{"formula": "magnesium gallium aluminum oxide Mg2GaAl3O8", "sg": "No. 160", "case": "neutral Mg on the Al site, 56-atom cell", "xc": "PBEsol", "net spin magnetisation per cell [μ_B]": 1, "max. atomic spin moment ms [μ_B]": 0.145}
{"formula": "Ag7Te3Se", "sg": "No. 8", "case": "neutral Ag vacancy (site 5 of 5), 33-atom cell, from the pure elements", "xc": "r2SCAN", "E_f [eV]": 0.40}
{"formula": "vanadium(V) oxyfluoride (VOF3)", "case": "neutral O vacancy in a sheet, 40-atom cell, from the pure elements", "xc": "r2SCAN", "E_f [eV]": 2.41}
{"formula": "potassium palladium selenide K2Pd3Se4", "sg": "No. 70", "case": "neutral Pd on the Se site, 36-atom cell", "xc": "r2SCAN", "maximum displacement of a host atom from its unrelaxed position [Å]": 0.557}
{"formula": "Fe4IrAl5 intermetallic", "sg": "No. 123", "case": "(1 1 0) surface plane, 4.1 Å film", "xc": "PBEsol", "magnetic moment [Bohr magnetons per atom]": 0.81}
{"formula": "iron nickel gallium nitride Fe6NiGaN2", "sg": "No. 225", "case": "neutral Ni vacancy, 40-atom cell, from the pure elements", "xc": "LDA", "E_f [eV]": 1.23}
{"formula": "TiNb2Sn intermetallic", "sg": "No. 216", "case": "(1 1 0) surface plane, 4.6 Å film", "xc": "HSE06", "computed energy band gap [eV]": 0.00}
{"formula": "HfGa2-type TiAl2", "case": "Ag substituting for Al (next to 8 Al and 4 Ti), 1 in 16", "xc": "HSE06", "average DOS within approximately ±0.4 eV of the Fermi level [states/eV per atom]": 0.331}
{"formula": "WMo2S5Te", "sg": "P3m1", "xc": "r²SCAN+rVV10", "a-axis lattice constant [Å]": 3.229, "cell parameter along the c axis [Å]": 19.07}
{"formula": "CsB2TaO6", "sg": "No. 31", "case": "Ga substituting for B, 12.5% Ga", "xc": "HSE06", "computed max. energy gap near EF [eV]": 5.532, "computed E_LUMO − E_HOMO [eV]": 5.532}
{"formula": "SrRuNiO6", "sg": "P312", "case": "(11-20) surface, 7.5 Å film", "xc": "r2SCAN", "remark": "doubtful", "CBM depth below vacuum [eV]": 5.88}
{"formula": "titanium vanadium oxide TiVO4", "sg": "No. 11", "xc": "PBEsol", "a-axis lattice constant [Å]": 5.821, "b lattice parameter [Å]": 3.664, "cell parameter along the c axis [Å]": 8.943}
{"formula": "LaSc5Rh4 intermetallic", "sg": "No. 123", "case": "(1 0 1) surface plane, 12.6 Å film", "xc": "HSE06", "remark": "doubtful: it includes the strain energy of another functional's geometry", "surface energy γ [J/m^2]": 1.71}
{"formula": "HfZrSSe3", "sg": "No. 164", "case": "neutral S on the Se site (site 3 of 3), 48-atom cell, from the pure elements", "xc": "r²SCAN+D3(BJ)", "E_f [eV]": -0.47}
{"formula": "Hf3N", "sg": "P6322", "case": "(11-20) surface, 13.8 Å film", "xc": "optPBE-vdW", "remark": "doubtful: it includes the strain energy of another functional's geometry", "surface energy γ [J/m^2]": 2.63}
{"formula": "H4Mn2P2SO9", "sg": "No. 1", "case": "close pair", "xc": "PBEsol+DMFT", "remark": "not the ground state", "maximum PM-phase persistent d-shell moment [μ_B]": 3.990, "largest instantaneous d-shell magnetic moment [μ_B]": 4.073}
{"formula": "YAgCuIn", "sg": "F-43m", "case": "neutral Cu-on-Ag antisite, 32-atom cell", "xc": "r2SCAN", "average outward movement of the atoms coordinating the defect site [Å]": -0.065, "maximum displacement of a host atom from its unrelaxed position [Å]": 0.077}
{"formula": "silver rhodium fluoride AgRhF4", "sg": "No. 15", "case": "neutral Ag vacancy, 24-atom cell", "xc": "WC", "computed max. energy gap near EF [eV]": 1.119, "computed E_LUMO − E_HOMO [eV]": 0.000}
{"formula": "arsenopyrite-type iridium pernitride", "xc": "rMS-RPBEl", "remark": "doubtful: it includes the strain energy of another functional's geometry", "E_f [eV/atom]": 0.68}
{"formula": "Cs2PoCl2Br4", "sg": "I4/mmm", "case": "(101) surface, 18.8 Å film", "xc": "PBEsol", "CBM depth below vacuum [eV]": 3.70}
{"formula": "magnesium manganese iodide Mg2MnI6", "case": "neutral I vacancy in a sheet, 36-atom cell", "xc": "HISS", "CBM depth below vacuum [eV]": 2.65}
{"formula": "potassium indium bromide KInBr3", "sg": "No. 147", "case": "Ca substituting for K (9-fold site), 1 in 8", "xc": "r2SCAN", "ΔE_sub [eV]": -0.09}
{"formula": "hexagonal Gd2O3", "sg": "P-3m1", "case": "Cl substituting for O (4-fold site), 1 in 18", "xc": "r2SCAN", "remark": "doubtful", "net spin magnetisation per cell [μ_B]": 83.8, "max. atomic spin moment ms [μ_B]": 6.911}
{"formula": "strontium metavanadate (SrV2O6)", "sg": "No. 12", "case": "Y substituting for Sr, 1 in 6", "xc": "PBEsol", "remark": "doubtful: the moment doesn't fit the electron count, so bands are partly filled on this k-mesh", "computed max. energy gap near EF [eV]": 2.223, "computed E_LUMO − E_HOMO [eV]": 0.000}